First-principles data

At the r2SCAN level, hexagonal Ti3Ir2Sn3 (P-62m, No. 189) shows a ⟨V_Bader⟩(Ti) of 10.4 Å3, a ⟨V_Bader⟩(Ir) of 22.4 Å3 and a ⟨V_Bader⟩(Sn) of 22.3 Å3.
At the r2SCAN level, monoclinic Au8InGe2 (C2/m, No. 12) shows a minimum gold–germanium bond distance d_min of 2.66 Å, a minimum gold–indium bond distance d_min of 2.76 Å and a distance between nearest gold atoms of 2.85 Å.